Simulation summary

At the DFT-PBEsol level, LuAlO3 (P21/m) shows a ΔE_f of -3.36 eV atom⁻¹. According to MS2, tetragonal LiSr₂NSe (P4/mmm) has a ΔE_f of -1.18 eV atom⁻¹. According to DFT (r2SCAN), Al5N4Sb (R3m) has a ΔE_f of -1.16 eV atom⁻¹. At the DFT-PBEsol level, Y2O2Se (P-3m1) shows a ΔE_f of -3.19 eV atom⁻¹. At the MACE-MPA-0 (machine-learned potential) level, Cd3PClI2 (Pm) shows a ΔE_f of -0.64 eV atom⁻¹. At the DFT-PBEsol level, BeCu2 (I4/mmm) shows a ΔE_f of -0.08 eV atom⁻¹. At the DFT-PBEsol level, orthorhombic Cs₂CaClI₃ (Immm) shows a ΔE_f of -1.91 eV atom⁻¹. According to DFT (LDA), ZrMoCN (P31m) (remark: doubtful: it includes the strain energy of another functional's geometry) has a ΔE_f of -0.82 eV atom⁻¹.